First-principles data

r²SCAN+rVV10 predicts that a ScPt(111)/CaMg2Sb2(0001) junction has a shortest interatomic distance across the interface of 2.83 Å and a dipole-induced potential shift at the interface of 0.50 eV.
r²SCAN+rVV10 gives an Ag(111)/Cu3VS4(110) junction a shortest interatomic distance across the interface of 2.53 Å and a dipole-induced potential shift at the interface of 0.19 eV.
r²SCAN+rVV10 gives an In(101)/ZnGa2O4(111) junction a shortest interatomic distance across the interface of 2.23 Å and a dipole-induced potential shift at the interface of 1.18 eV.
r²SCAN+rVV10 predicts that I41/amd Mo2N(101) on Cm ScAl3N4(010) [wurtzite (11-20)] has a shortest interatomic distance across the interface of 1.98 Å and a dipole-induced potential shift at the interface of 0.44 eV.